With rev-vdW-DF2, we obtain for Rh(211) with adsorbed CH3C(O)CHCHCHC a shortest C–Rh bond length between adsorbate and surface of 2.00 Å, a shortest O–Rh bond length between adsorbate and surface of 2.04 Å, a d_max(C-C) within the adsorbate of 1.51 Å and a carbon–oxygen bond length in the adsorbate of 1.33 Å.